## bare NiSi(010) surface, indexed in Pnma with b as the shortest axis, bis(ethylcyclopentadienyl)ruthenium adsorbed on a full inhibitor layer of (dimethylamino)trimethylsilane (bound by SiMe3(NMe2) → SiC5H14N* + ½ H2; 0.9 per nm²), 1.13 nm² supercell, gas pressure 10 Pa
transition-state theory on r²SCAN+rVV10 results
remark: not checked against measurements; the slab has a lower form; with estimated vibrations
log10 of the equilibrium fractional coverage of the molecular (non-dissociated) precursor state at 250 °C, ignoring its reactions: -4.0

## a-Si2N2O with NH2, OH and NH surface densities of 1.7, 3.4 and 3.4 nm⁻², methoxo(methyl)bis(methylcyclopentadienyl)hafnium adsorbed, 1.18 nm² supercell, gas pressure 10 Pa
transition-state theory on rev-vdW-DF2//r²SCAN+rVV10 results
remark: not checked against measurements; one patch of a glass that a learned potential made; the slab has a lower form
log10 of the equilibrium fractional coverage of the molecular (non-dissociated) precursor state at 250 °C, ignoring its reactions: -5.8

## bare Cu(100), (cyclopentadienyl)tris(dimethylamido)hafnium adsorbed, 1.01 nm² cell, gas at 10 Pa
transition-state theory on optB88-vdW//r²SCAN+rVV10 results
remark: not checked against measurements; crowded by its periodic images; the adsorbed molecule has a nearly broken bond
log10 of the equilibrium fractional coverage of the molecular (non-dissociated) precursor state at 250 °C, ignoring its reactions: -2.5

## bare TiN(100), (1,3-cyclohexadiene)(p-cymene)ruthenium adsorbed on a full inhibitor layer of acetylacetone (enol) (bound by Hacac → C5H7O2* + ½ H2; 3.4 per nm²), 1.78 nm² cell, gas at 10 Pa
transition-state theory on rev-vdW-DF2//r²SCAN+rVV10 results
remark: not checked against measurements; its electronic state is in doubt; with estimated vibrations
log10 of the equilibrium fractional coverage of the molecular (non-dissociated) precursor state at 250 °C, ignoring its reactions: -9.7

## amorphous Ta2O5 with 4.7 OH per nm², carrying the product of O-H* + Ru(dmpd)2 → O-Ru(dmpd)* + Hdmpd, H2 adsorbed, 1.27 nm² cell, gas at 10 Pa
transition-state theory on optB88-vdW//r²SCAN+rVV10 results
remark: not checked against measurements; one patch of a glass that a learned potential made; the precursor's own reaction is doubtful; the reference surface relaxed to a lower form; the slab has a lower form
log10 of the equilibrium fractional coverage of the molecular (non-dissociated) precursor state at 250 °C, ignoring its reactions: -8.0

## amorphous SiO2 surface bearing 4.1 OH groups per nm², RuO4 adsorbed on a full inhibitor layer of (dimethylamino)dimethyl(octyl)silane (bound by SiMe2(nOct)(NMe2) + H* → SiC10H23* + C2H7N; 2.8 per nm²), 1.45 nm² supercell, gas pressure 10 Pa
transition-state theory on r²SCAN+rVV10 results
remark: not checked against measurements; one patch of a glass that a learned potential made; the slab has a lower form; with estimated vibrations
log10 of the equilibrium fractional coverage of the molecular (non-dissociated) precursor state at 250 °C, ignoring its reactions: -5.9

## bare Ru(0001), bis(cyclopentadienyl)dimethylhafnium adsorbed on a full inhibitor layer of acetylacetone (enol) (bound by Hacac → C5H7O2* + ½ H2; 2.5 per nm²), 1.57 nm² cell, gas at 10 Pa
transition-state theory on optB88-vdW//r²SCAN+rVV10 results
remark: not checked against measurements; with estimated vibrations
log10 of the equilibrium fractional coverage of the molecular (non-dissociated) precursor state at 250 °C, ignoring its reactions: -4.2

## amorphous HfO2 surface bearing 6.7 OH groups per nm², HfCl4 adsorbed on a full inhibitor layer of butanoic acid (bound by nPrCOOH + OH* → C4H7O2* + H2O; 5.0 per nm²), 1.19 nm² supercell, gas pressure 10 Pa
transition-state theory on ωB97M-V//r²SCAN+rVV10 results
remark: not checked against measurements; one patch of a glass that a learned potential made; with estimated vibrations
log10 of the equilibrium fractional coverage of the molecular (non-dissociated) precursor state at 250 °C, ignoring its reactions: -8.3

## bare Pt(111), tris(acetylacetonato)ruthenium adsorbed, 1.67 nm² cell, gas at 10 Pa
transition-state theory on rev-vdW-DF2//r²SCAN+rVV10 results
remark: this method missed its lab check on desorption; its electronic state is in doubt; the adsorbed molecule has a nearly broken bond
log10 of the equilibrium fractional coverage of the molecular (non-dissociated) precursor state at 250 °C, ignoring its reactions: 0.0

## Ir(111) (clean surface), HfCl4 adsorbed on a full inhibitor layer of butanethiol (bound by BuSH → C4H9S* + ½ H2; 5.7 per nm²), 1.59 nm² supercell, gas pressure 10 Pa
transition-state theory on rev-vdW-DF2//r²SCAN+rVV10 results
remark: not checked against measurements; with estimated vibrations
log10 of the equilibrium fractional coverage of the molecular (non-dissociated) precursor state at 250 °C, ignoring its reactions: -11.3

## amorphous WO3 with 4.1 OH/nm² (model of the native oxide on W), H2O adsorbed on a full inhibitor layer of butylphosphonic acid (bound by BuPO3H2 + OH* → PC4H10O3* + H2O; 1.4 per nm²), 1.46 nm² supercell, gas pressure 10 Pa
transition-state theory on optB88-vdW//r²SCAN+rVV10 results
remark: r2SCAN+rVV10 missed its lab check on layers' densities and losses; one patch of a glass that a learned potential made
log10 of the equilibrium fractional coverage of the molecular (non-dissociated) precursor state at 250 °C, ignoring its reactions: -6.4

## β-Si3N4(0001) surface with 6.0 Cl atoms and 6.0 NH groups per nm², RuO4 adsorbed, 1.50 nm² supercell, gas pressure 10 Pa
transition-state theory on HSE06-D3(BJ)//r²SCAN+rVV10 results
remark: not checked against measurements
log10 of the equilibrium fractional coverage of the molecular (non-dissociated) precursor state at 250 °C, ignoring its reactions: -8.6